DFT results

An O atom (of a hydroxyl; neighbours Zn at 2.04 Å (which has 5 O), In at 2.22 Å (6 O); H at 0.972 Å; 0.97 Å from the defect) at interstitial H (charge +1; as a hydroxyl; nearest metals Zn at 2.5 Å, Ga at 2.6 Å, In at 2.6 Å, Zn at 2.9 Å and In at 3.1 Å) in amorphous InGaZnO$_4$ generated with a cooling rate of 270 K/ps was studied in HSE06 on r2SCAN geometries (remark: such values missed their lab check; a learned potential made the glass; the sign means little, as η is near 1), where its quadrupole coupling C_Q of ¹⁷O equals -6.08 MHz and its field-gradient asymmetry η equals 0.93.